Crystal & Theory & VBO (film − the substrate) [eV] & CBO (film − the substrate) [eV] \\
\hline
Ima2 Ba2In2O5(100) on C2/m Ga2O3(100), fit 2 & r²SCAN+rVV10 with HSE06 band edges & 3.35 & 1.36 \\
I4/mmm SnF4(001) on I4/mmm Bi2O2Se(103) & r²SCAN+rVV10 with HSE06 band edges & -5.20 & -0.607 \\